## rhombohedral Li3Lu4Mg3Ni4Bi7 (space group R3, rhombohedral)
DFT (r2SCAN) results
formation energy from the elements: -0.40 eV atom⁻¹